We ran GGA-PBEsol on Fe5NiC2 [#5] and found that its mean distance from Ni to its 2 nearest neighbours is 1.885 Å and its mean distance from Fe to its 2 nearest neighbours is 1.877 Å.